DFT results

- polar orthorhombic (Pca21) Hf<sub>0.5</sub>Zr<sub>0.5</sub>O<sub>2</sub> with Ce on 12.5% of the cation sites, (111)-oriented film at 0% epitaxial strain, biaxial, one Hf<sub>14</sub>Zr<sub>14</sub>Ce<sub>4</sub>O<sub>64</sub> special quasirandom structure, uniform switching through the t-phase: r2SCAN (remark: not checked against measurements) switching barrier 42.7 meV per formula unit, energy of the reversed state relative to the start, with the dopants left in place 3.4 meV per formula unit, spontaneous polarization (half the charge switched along c) 46.4 μC/cm²
- polar Pca2₁ HfO<sub>2</sub> with cation-site fractions of 6.25% Si and 6.25% Ti, zero stress, one Hf<sub>28</sub>Si<sub>2</sub>Ti<sub>2</sub>O<sub>64</sub> SQS supercell, coherent switching, oxygen moving across the cation planes, Pbcm pathway: r2SCAN+rVV10 (remark: not checked against measurements; the polar phase is strongly distorted) switching barrier 164.7 meV per formula unit, energy of the reversed state relative to the start, with the dopants left in place 5.5 meV per formula unit, spontaneous polarization (half the charge switched along c) 89.8 μC/cm²
- wurtzite Al<sub>0.67</sub>Sc<sub>0.33</sub>N doped with 16.7% Y on the cation sites, (0001)-oriented film at +2% biaxial strain, single Al<sub>24</sub>Sc<sub>16</sub>Y<sub>8</sub>N<sub>48</sub> special quasirandom structure, lowest unconstrained polarization-switching path found for 48 formula units: HSE06 on r2SCAN+rVV10 geometries (remark: not checked against measurements) switching barrier 28.9 meV per formula unit
- polar Pca2₁ Hf<sub>0.5</sub>Zr<sub>0.5</sub>O<sub>2</sub> with cation-site fractions of 3.12% Y and 3.12% P, zero stress, one Hf<sub>15</sub>Zr<sub>15</sub>YPO<sub>64</sub> SQS supercell, coherent switching, oxygen moving across the cation planes, Pbcm pathway: r2SCAN (remark: not checked against measurements) switching barrier 167.8 meV per formula unit, energy of the reversed state relative to the start, with the dopants left in place 5.7 meV per formula unit, spontaneous polarization (half the charge switched along c) 75.4 μC/cm²